At the r2SCAN+rVV10 level, laitakarite (Bi₄Se₂S) shows a CIE L* of 75, a redness (a*) of 0.00, a CIE 1976 b* coordinate of -7 and a CIE 1976 a,b chroma of 7.
According to r2SCAN meta-GGA, tetragonal Sc₂IrPd [P4/mmm, #123] (remark: metallic, and in good metals electrons carry most of the heat) has a ratio of bulk to shear moduli (K/G) of 2.81, a speed of longitudinal sound waves of 4.85 km/s, a shear sound velocity of 2.38 km/s, a mean acoustic wave velocity of 2.68 km/s, a Debye temperature θD of 309 K and a minimum phonon thermal conductivity of 0.80 W m⁻¹ K⁻¹.